DFT results

optB88-vdW//r2SCAN+rVV10 gives the reaction HfCp(OMe)3 → C8H13HfO3* + H* (by C-H scission; HfCp(OMe)3 = (cyclopentadienyl)trimethoxohafnium) at a full inhibitor layer of acetic acid (bound by AcOH → C2H3O2* + ½ H2; 7.4 per nm²) on bare W(110) (1.48 nm² cell) (remark: not checked against measurements; the inhibitors move aside, over an unknown barrier) a transition-state level, with the zero of energy at the separated reactants of 2.31 eV, an activation barrier relative to the adsorbed state of 3.01 eV, a transition-state destabilization by the inhibitor (positive if raised), inhibited minus uninhibited surface at their respective best sites of 4.74 eV and a reaction energy to the adsorbed products, relative to the separated reactants of 1.86 eV. rev-vdW-DF2//r2SCAN+rVV10 gives the reaction N-[C6H12BO2]* + MoO2Cl2 → N-MoOCl2(O[C6H12BO2])* at a full inhibitor layer of pinacolborane (bound by HBpin + H* → BC6H12O2* + H2; 1.7 per nm²) on amorphous Si₃N₄ with 4.3×10¹⁴ cm⁻² NH₂ and 4.3×10¹⁴ cm⁻² NH (slab cell with a surface area of 1.16 nm²) (remark: not checked against measurements; its edge-sharing tetrahedra may be unusually reactive; one patch of a glass that a learned potential made; the slab has a lower form) a transition-state level, with the zero of energy at the separated reactants of 0.77 eV, an activation barrier relative to the adsorbed state of 1.39 eV and a reaction energy to the adsorbed products, relative to the separated reactants of -0.46 eV.